| Compound | Space group | Theory | Result |
|---|---|---|---|
| Na2Se4SmTb | P2/m | r2SCAN+rVV10 | m_e* 0.52 m_e |
| CsPrS2 | P63/mmc | r2SCAN+rVV10 | volume 31.3 Å³ per atom |
| AuCoCuLa2 | Cmcm | DFT (r2SCAN) | La magnetic moment -0.07 Bohr magnetons; Co magnetic moment 1.49 Bohr magnetons |
| Br8Ca2KPu | P2/m | r2SCAN+rVV10 | Pu magnetic moment 4.79 Bohr magnetons |